According to PET-OMAD-S (machine-learned potential), Cd4LaY in F-43m has a formation energy of -0.33 eV per atom.